We ran PET-MAD-S 1.6 (machine-learned potential) on YScTa2Ga4As4 in C222 and found that its Voigt–Reuss–Hill shear modulus is 74.54 GPa, its Hill Young's modulus EH is 182.6 GPa, its highest Gamma-point phonon wavenumber of the calculated cell is 307.3 cm⁻¹ and its E_mix (ref. ScTaGa2As2 and YTaGa2As2, both F222) is 1.637 meV atom⁻¹.
When a nanosheet of NbWSe4 in C2/m (2 layers) is calculated with PBE+D3(BJ), the nearest-neighbor distance averaged over all atoms is 2.548 angstrom, the thickness excluding van der Waals radii is 9.783 angstrom and the average layer-to-layer distance is 6.327 angstrom.
When the (11-20) surface plane of PtPd2Bi3 in R-3c (11.2 Å film) is calculated with PBEsol (remark: doubtful), the DOS near EF (about ±0.2 eV) is 0.678 states/eV per atom.
We ran PBE on CaGaN in P4/nmm (remark: doubtful) and found that its DOS near EF (about ±0.4 eV) is 0.142 states/eV per atom.
We ran PBEsol on the (11-20) surface plane of GaAl2PAs2 in P3m1 (4.0 Å film) and found that its nearest-neighbor distance averaged over all atoms is 2.350 angstrom, its geometric slab thickness excluding atomic radii is 2.547 angstrom and its minimum interatomic distance is 2.297 angstrom.
We ran WC on the (1 1 0) surface plane of beta-SiC (7.7 Å film, hydrogen-capped) and found that its calculated Eg is 1.95 eV. Measurements on bulk SiC (3C, F-43m) find a band gap of 2.23 eV (300 K).
We ran MACE-MPA-0 (machine-learned potential) on indium-site yttrium in InGaAl2N4 in P3m1 (1 in 4) and found that its substitution energy is -2.54 eV.
When the (0 1 0) surface plane of ordered NiGe0.5Si0.5 in P2_1/m (6.9 Å film) is calculated with WC, the DOS near EF (about ±0.2 eV) is 0.446 states/eV per atom.
When a nanosheet of 3R-MoTe2 in R3m (2 layers) is calculated with rev-vdW-DF2 (remark: doubtful), the VBM depth below vacuum is 5.01 eV. As measured, MoTe2 (P63/mmc) has an ionisation energy of 4.9 eV ((0001) face, photoemission).
We ran PBEsol on a neutral S-on-Ni antisite in NiCo2S4 in I41/amd (28-atom cell, from the pure elements) and found that its energy of formation is 3.21 eV.
We ran LDA on a nanosheet of NiBr2 in R-3m (3 layers) and found that its VBM depth below vacuum is 5.96 eV.
When ZnCr2S4 in I41/amd is calculated with HSE06, the calculated largest gap near EF is 1.697 eV, the calculated highest occupied to lowest unoccupied eigenvalue gap is 1.697 eV and the highest spin magnetic moment among all atomic sites is 2.840 μB.